Computed values

[r2SCAN meta-GGA] RhGa2Sn (space group Cmcm), 119Sn Mössbauer spectrum: Sn Mössbauer shift δ (w.r.t. CaSnO3 or SnO2) = 2.23 mm/s, nuclear quadrupole splitting of Sn = -2.34 mm/s, Vzz(Sn) = 26.1 ×10²¹ V/m², Sn quadrupolar asymmetry parameter ηQ = 0.72
[r2SCAN meta-GGA] La5IrSn2 (space group Pbam), 119Sn Mössbauer spectrum: Sn Mössbauer shift δ (w.r.t. CaSnO3 or SnO2) = 1.86 mm/s, nuclear quadrupole splitting of Sn = -0.41 mm/s, Vzz(Sn) = 4.95 ×10²¹ V/m², Sn quadrupolar asymmetry parameter ηQ = 0.15
[r2SCAN meta-GGA] Pt2HfSn (space group Cmcm), 119Sn Mössbauer spectrum: Sn Mössbauer shift δ (w.r.t. CaSnO3 or SnO2) = 1.77 mm/s, nuclear quadrupole splitting of Sn = -1.08 mm/s, Vzz(Sn) = 11.8 ×10²¹ V/m², Sn quadrupolar asymmetry parameter ηQ = 0.77